Computed values

RhY3Si3 (Pnma, orthorhombic) by r²SCAN => formation energy per atom -1.0 eV atom⁻¹
Au10Cu2La (Fmmm, orthorhombic) by r²SCAN => formation energy per atom -0.3 eV atom⁻¹
Cr3GaC2 (P63/mmc) by r²SCAN => formation energy per atom -0.1 eV atom⁻¹
FeMnLa2O6 (P-1, triclinic) by r2SCAN+U => formation energy per atom -2.9 eV atom⁻¹
ThCrSrN4 (P21/m, monoclinic) by r²SCAN => formation energy per atom -1.2 eV atom⁻¹
Ca7Ba (Immm, orthorhombic) by r²SCAN => formation energy per atom 0.0 eV atom⁻¹
V12Ge3P (Pmmm, orthorhombic) by r²SCAN => formation energy per atom -0.5 eV atom⁻¹
Sn3Zr10Sb3 (P-62m, hexagonal) by r²SCAN => formation energy per atom -0.7 eV atom⁻¹
PdH2I8 (P-1, triclinic) by r2SCAN+rVV10 => formation energy per atom 0.0 eV atom⁻¹
Y4GaGeN (Cmcm) by r²SCAN => formation energy per atom -1.1 eV atom⁻¹
VRb3O3Se (P21/m, monoclinic) by r²SCAN => formation energy per atom -2.1 eV atom⁻¹
HfRhSi2 (Cmcm) by r²SCAN => formation energy per atom -0.8 eV atom⁻¹
CdS (R3m, rhombohedral) by r2SCAN+rVV10 => formation energy per atom -0.8 eV atom⁻¹; vs experimental value: CdS (wurtzite, P63mc): formation enthalpy -144.3 kJ/mol, or -0.7478 eV/atom (298 K)
PtNiZr2 (Amm2, orthorhombic) by r²SCAN => formation energy per atom -0.8 eV atom⁻¹
HgCeCsBr6 (P312, trigonal) by r2SCAN+rVV10 => formation energy per atom -1.6 eV atom⁻¹
CsHBrCl (Ima2, orthorhombic) by r2SCAN+rVV10 => formation energy per atom -1.4 eV atom⁻¹
Bi2YNa3Te6 (C2/m, monoclinic) by r2SCAN+rVV10 => formation energy per atom -0.9 eV atom⁻¹
SrAg2Zn (Pnma) by r²SCAN => formation energy per atom -0.2 eV atom⁻¹
LiYO2 (Pnma) by r²SCAN => formation energy per atom -3.2 eV atom⁻¹
TaUPbS6 (P-31c, trigonal) by r2SCAN+rVV10 => formation energy per atom -1.1 eV atom⁻¹
Ir4Cu2B3 (Amm2) by r²SCAN => formation energy per atom -0.2 eV atom⁻¹
CuCo (P3m1, trigonal) by r²SCAN => formation energy per atom 0.0 eV atom⁻¹
CoV2F9 (C2) by r2SCAN+U => formation energy per atom -2.9 eV atom⁻¹
Ag7Pd3 (C2/m, monoclinic) by r²SCAN => formation energy per atom -0.1 eV atom⁻¹
Nb2Si (P-62m, hexagonal) by r²SCAN => formation energy per atom -0.5 eV atom⁻¹
InCuTe2 (Pmn21, orthorhombic) by r2SCAN+rVV10 => formation energy per atom -0.3 eV atom⁻¹; vs experimental value: InCuTe2 (I-42d): formation enthalpy -107.1 kJ/mol
VAs (I41md) by r²SCAN => formation energy per atom -0.5 eV atom⁻¹
Y2HoSmN4 (P2/m, monoclinic) by r²SCAN => formation energy per atom -1.9 eV atom⁻¹
InTmPbCl6 (P-31c, trigonal) by r2SCAN+rVV10 => formation energy per atom -1.9 eV atom⁻¹
Cs(NH3)2NH2 (C2221) by r2SCAN+rVV10 => formation energy per atom -0.4 eV atom⁻¹
PdRuCaGe2 (I-4m2, tetragonal) by r²SCAN => formation energy per atom -0.7 eV atom⁻¹
CaLa2Te4 (P2/m) by r2SCAN+rVV10 => formation energy per atom -1.8 eV atom⁻¹